{"formula": "hexagonal MoSi2C3", "sg": "P63mc, hexagonal", "xc": "DFT (LDA)", "average volume per atom [Å^3/atom]": 10.9}